Computed values

a 2-atom Ag cluster on bare CoSi2(111), ending in a Si-Co-Si trilayer, lowest form found, unreacted with the surface / r²SCAN+rVV10 (remark: this method missed its lab check) / binding energy per atom relative to isolated adatoms (positive = bound): -0.30 eV / energy cost of splitting off one atom as an isolated adatom: -0.60 eV / energy per atom relative to the bulk metal: 0.03 eV / per-atom atomization energy of the supported cluster, to free atoms and the bare surface: 3.14 eV
cluster of 2 Mn atoms on the clean Ta termination of θ-TaN(0001), lowest total energy among the structures sampled, no cluster-surface reaction / RPBE (remark: the same calculation in r2SCAN+rVV10 missed its lab check; its magnetic state differs between methods) / binding energy per atom relative to isolated adatoms (positive = bound): -0.07 eV / energy cost of splitting off one atom as an isolated adatom: -0.15 eV / per-atom atomization energy of the supported cluster, to free atoms and the bare surface: 2.94 eV
Co_5 cluster on α-cristobalite SiO2(101) (4.9 Si-H/nm²), lowest total energy among the structures sampled, no cluster-surface reaction / rev-vdW-DF2 (remark: the same calculation in r2SCAN+rVV10 missed its lab check; may include a change of the surface itself; rests on an intact structure that is metastable against reacting with the surface; the heaped form may be barely stable, or a saddle) / binding energy per atom relative to isolated adatoms (positive = bound): 2.46 eV / energy per atom relative to the bulk metal: 2.51 eV / per-atom atomization energy of the supported cluster, to free atoms and the bare surface: 2.66 eV / binding energy relative to separate adsorbed clusters of 3 and 2 atoms (positive if bound): 2.79 eV
Mg_3 cluster on the clean GaAs(110) surface, lowest total energy among the structures sampled, no cluster-surface reaction / r²SCAN+rVV10 (remark: this method missed its lab check; may include a change of the surface itself; the flat form isn't level) / binding energy per atom relative to isolated adatoms (positive = bound): 0.01 eV / energy cost of splitting off one atom as an isolated adatom: 0.36 eV / energy per atom relative to the bulk metal: 0.18 eV / per-atom atomization energy of the supported cluster, to free atoms and the bare surface: 1.64 eV
cluster of 2 Nb atoms on the 2×1-reconstructed Si(100) surface with one H adsorbed on each dimer atom, lowest-energy motif found, surface reactions not excluded / r²SCAN+rVV10 (remark: this method missed its lab check; an atom lies within the surface; the lowest form lies wholly beneath the top layer; it reacts with the surface, and a lower structure may well be missing) / binding energy per atom relative to isolated adatoms (positive = bound): 0.62 eV / energy per atom relative to the bulk metal: 2.06 eV / per-atom atomization energy of the supported cluster, to free atoms and the bare surface: 4.70 eV
supported Mg_5 cluster on a single layer of MoTe2, lowest total energy among the structures sampled, no cluster-surface reaction / rev-vdW-DF2 (remark: the same calculation in r2SCAN+rVV10 missed its lab check) / binding energy per atom relative to isolated adatoms (positive = bound): 0.32 eV / energy cost of splitting off one atom as an isolated adatom: 0.52 eV / energy per atom relative to the bulk metal: 0.76 eV / per-atom atomization energy of the supported cluster, to free atoms and the bare surface: 0.61 eV / binding energy relative to separate adsorbed clusters of 3 and 2 atoms (positive if bound): 0.60 eV
cluster of 3 Mg atoms on adsorbate-free tetragonal W2N(001) isostructural with β-Mo2N, lowest total energy among the structures sampled, no cluster-surface reaction / r²SCAN+rVV10 (remark: this method missed its lab check; the program warned about an electronic state; the slab's magnetism may be an artefact; the surface is metastable, as it has a lower form) / binding energy per atom relative to isolated adatoms (positive = bound): 0.21 eV / energy cost of splitting off one atom as an isolated adatom: 0.38 eV / energy per atom relative to the bulk metal: -0.60 eV / per-atom atomization energy of the supported cluster, to free atoms and the bare surface: 2.42 eV
Ni_5 cluster on a 1T-PtSe2 monolayer, lowest total energy among the structures sampled, no cluster-surface reaction / DFT-PBEsol (remark: the same calculation in r2SCAN+rVV10 missed its lab check; rests on an intact structure that is metastable against reacting with the surface; a cluster changed between flat and heaped in this method; the heaped form may be barely stable, or a saddle; the flat form isn't level) / binding energy per atom relative to isolated adatoms (positive = bound): 0.26 eV / energy cost of splitting off one atom as an isolated adatom: 0.61 eV / energy per atom relative to the bulk metal: 1.63 eV / per-atom atomization energy of the supported cluster, to free atoms and the bare surface: 3.83 eV / binding energy relative to separate adsorbed clusters of 3 and 2 atoms (positive if bound): 0.91 eV
2-atom Ti nanocluster on β-Si3N4(10-10) whose surface holds 4.5 NH2 and 4.5 NH per nm², lowest total energy among the structures sampled, no cluster-surface reaction / HSE06+D3(BJ)//r²SCAN+rVV10 (remark: the same calculation in r2SCAN+rVV10 missed its lab check; may include a change of the surface itself; rests on an intact structure that is metastable against reacting with the surface) / binding energy per atom relative to isolated adatoms (positive = bound): 0.44 eV / energy cost of splitting off one atom as an isolated adatom: 0.87 eV / per-atom atomization energy of the supported cluster, to free atoms and the bare surface: 1.90 eV
Co_2 cluster on TiN(111) with a full O termination in N lattice positions, H on every third O, lowest total energy among the structures sampled, no cluster-surface reaction / RPBE (remark: the same calculation in r2SCAN+rVV10 missed its lab check; rests on an intact structure that is metastable against reacting with the surface; an idealized termination) / binding energy per atom relative to isolated adatoms (positive = bound): 0.62 eV / energy cost of splitting off one atom as an isolated adatom: 1.24 eV / energy per atom relative to the bulk metal: 2.67 eV / per-atom atomization energy of the supported cluster, to free atoms and the bare surface: 1.68 eV
Fe6/Mo(110), lowest total energy among the structures sampled, no cluster-surface reaction / r²SCAN+rVV10 (remark: this method missed its lab check) / binding energy per atom relative to isolated adatoms (positive = bound): 0.34 eV / energy cost of splitting off one atom as an isolated adatom: 0.50 eV / energy per atom relative to the bulk metal: 0.32 eV / per-atom atomization energy of the supported cluster, to free atoms and the bare surface: 4.57 eV / binding energy relative to separate adsorbed clusters of 4 and 2 atoms (positive if bound): 0.61 eV / binding energy relative to separate adsorbed clusters of 3 and 3 atoms (positive if bound): 0.61 eV
supported Ta_4 cluster on a single layer of MoSe2, lowest total energy among the structures sampled, no cluster-surface reaction / rev-vdW-DF2 (remark: the same calculation in r2SCAN+rVV10 missed its lab check; rests on an intact structure that is metastable against reacting with the surface) / binding energy per atom relative to isolated adatoms (positive = bound): 2.76 eV / energy cost of splitting off one atom as an isolated adatom: 3.90 eV / energy per atom relative to the bulk metal: 3.16 eV / per-atom atomization energy of the supported cluster, to free atoms and the bare surface: 5.10 eV / binding energy relative to separate adsorbed clusters of 2 and 2 atoms (positive if bound): 5.78 eV